Calculated properties

| crystal | case | functional | remark | result |
|---|---|---|---|---|
| N at the O site near the GaN(0001) interface with Al2SiO5 on top | 0.8 Å into the amorphous Al2SiO5 from interface 1, the Ga face, (0001), of GaN against Al2SiO5, at a site bonded to 2 Al + 1 Ga, Fermi level at the VBM of GaN, against N2 molecules and O2 molecules | r2SCAN | one site in one model; not checked against measurements | formation energy (charge 0) 4.93 eV; formation energy (charge -1) 6.57 eV |
| SiH3SiH2 adsorbed on I-precovered Mo(321) with 6.3 I atoms per nm² | periodic surface cell of 1.11 square nanometres | rev-vdW-DF2 | this method missed its lab check on clean surfaces; the layer rearranges into a higher form than its reference, and a lower one may exist; an adsorbate has partly split | formation energy (against SiH4(g) and H2(g)) -1.76 eV |
| molecular O2 interstitial defect in amorphous GaZnO (Ga/Zn = 2/1) | adjacent to a void, where the charge 0 state is a triplet O2 molecule with no metal bound to either O, Fermi energy at the conduction band edge, relative to gaseous O2 | DD-PBE0 | a learned potential made the glass; not checked against measurements, and a related check on crystals missed; without dispersion; one site in one model | formation energy (charge 0) 0.76 eV; formation energy (charge -1) -0.68 eV; formation energy (charge -2) -2.45 eV |
| SiH2Cl adsorbed on the N(CH3)2-precovered Si-terminated TaSi2(10-12) surface (3.9 N(CH3)2/nm²) | periodic surface cell of 1.53 square nanometres | RPBE//rev-vdW-DF2 | the same calculation in rev-vdW-DF2 missed its lab check on clean surfaces; the layer rearranges into a higher form than its reference, and a lower one may exist | formation energy (against SiH4(g), HCl(g) and H2(g)) -0.08 eV; change in adsorption energy from the clean surface (positive if weaker) 0.91 eV |
| interstitial O near the interface of orthorhombic Hf0.5Zr0.5O2(100) on amorphous Al2O3 | 4.1 Å into the amorphous Al2O3 from interface 1, bonded to 3 Al at charge 0, bonded to 3 Al at charge -2, Fermi level at the VBM of orthorhombic Hf0.5Zr0.5O2, against O2 molecules | HSE06 | one site in one model; its depth differs with its charge; not checked against measurements | formation energy (charge -1) 3.73 eV |
| Ga-vacancy defect near the interface of a pseudomorphically strained Al0.25Ga0.75N epilayer on GaN(0001) | 1.0 Å into GaN off interface 1, the Ga polar face (0001) of GaN abutting Al0.25Ga0.75N, 4 N bonds, Fermi level at the valence-band edge of GaN, Ga referenced to α-Ga | r2SCAN | one site in one model; the defect moves or rebonds away from this site; not checked against measurements | formation energy (charge +3) 7.19 eV; formation energy (charge +2) 7.53 eV |
| CHOH on C2H5/Ru(10-15) at a precoverage of 5.9 C2H5/nm² | periodic surface cell of 1.35 square nanometres | RPBE//rev-vdW-DF2 | the same calculation in rev-vdW-DF2 missed its lab check on clean surfaces; the layer rearranges into a higher form than its reference, and a lower one may exist; the layer has a lower arrangement that the search missed; the search may have missed a lower arrangement of the layer | formation energy (against CH4(g), H2O(g) and H2(g)) 2.38 eV; change in adsorption energy from the clean surface (positive if weaker) 0.88 eV |
| F on O's site in amorphous InGaZnO4 (cooled at 270 K/ps) | mean over sites, Fermi level at the conduction band minimum, against ½F2 and ½O2 | HISS | a learned potential made the glass; not checked against measurements | formation energy (charge +1) -0.43 eV |
| CHC adsorbed on Mo/Si-terminated tetragonal MoSi2(110) | - | RPBE//rev-vdW-DF2 | the same calculation in rev-vdW-DF2 missed its lab check | formation energy (against CH4(g) and H2(g)) 3.32 eV |
| SiCHCH2 on the (101) face of Al/Cu-terminated θ-CuAl2 | - | RPBE//rev-vdW-DF2 | the same calculation in rev-vdW-DF2 missed its lab check | formation energy (against CH4(g), SiH4(g) and H2(g)) 3.05 eV |
| interstitial H near the interface of amorphous Al2O3 on amorphous InGa3Zn2O8 | 5.5 Å into the amorphous InGa3Zn2O8 from interface 2, bonded to 1 O at charge +1, bonded to 2 Ga at charge -1, Fermi level at the VBM of amorphous InGa3Zn2O8, against H2 molecules | HSE06 | one site in one model; its depth differs with its charge; not checked against measurements | formation energy (charge +1) -3.38 eV; formation energy (charge -1) 3.86 eV |
| O interstitial at SiO2/polar Al0.25Ga0.75N interfaces | 0.5 Å into the amorphous SiO2 from interface 2, the N face, (000-1), of Al0.25Ga0.75N against SiO2, bonded to 1 Ga + 1 Si at charge +2, bonded to 1 Ga + 1 Si at charge -2, Fermi level at the VBM of Al0.25Ga0.75N, against O2 molecules | HISS | one site in one model; its depth differs with its charge; not checked against measurements | formation energy (charge -1) 3.85 eV |
| WO(C6H6) adsorbed on W(110) | - | RPBE//rev-vdW-DF2 | the same calculation in rev-vdW-DF2 missed its lab check; an adsorbate's ring lies on the surface, and has nearly left its metal | formation energy (against W(s), CH4(g), H2O(g) and H2(g)) 5.82 eV |
| interstitial O in non-crystalline Ga-Zn oxide of metal ratio Ga:Zn = 1:2 | at a site where it rests at charge 0 as a peroxide ion, with O bonded to Zn at 1.97 Å, Zn at 2.04 Å, Zn at 2.20 Å, and O bonded to Zn at 2.01 Å, Ga at 2.20 Å, Zn at 2.50 Å, Fermi level at the conduction band minimum, against ½O2 | HSE06 | a learned potential made the glass; not checked against measurements, and a related check on crystals missed; one site in one model | formation energy (charge -2) -1.78 eV |
| Cl occupying the oxygen site in amorphous 3:2:1 In-Ga-Zn oxide | on a fourfold O site with Ga (1.88, 1.89 Å) and In (2.25, 2.29 Å) neighbors in the pristine host, Fermi energy at the conduction band edge, with respect to ½Cl2 and ½O2 | r2SCAN | a learned potential made the glass; not checked against measurements; one site in one model; includes a lasting rearrangement of the glass | formation energy (charge +1) 1.95 eV |
| NH2 adsorbed on Cl-precovered Ir(111) with 7.8 Cl atoms per nm² | periodic surface cell of 1.03 square nanometres | r2SCAN+rVV10//rev-vdW-DF2 | the same calculation in rev-vdW-DF2 missed its lab check on clean surfaces; the layer rearranges into a higher form than its reference, and a lower one may exist; the search may have missed a lower arrangement of the layer | formation energy (against NH3(g) and H2(g)) -0.04 eV; change in adsorption energy from the clean surface (positive if weaker) 0.57 eV |